Simulation summary

1. orthorhombic NbMoPt$_4$ in Pmmm, orthorhombic: PET-MAD-S 1.6 (machine-learned potential) volume 16 Å³ per atom
2. tetragonal Ca$_3$SbBr$_2$Cl in P4/mmm, tetragonal: DFT-PBEsol volume 31 Å³ per atom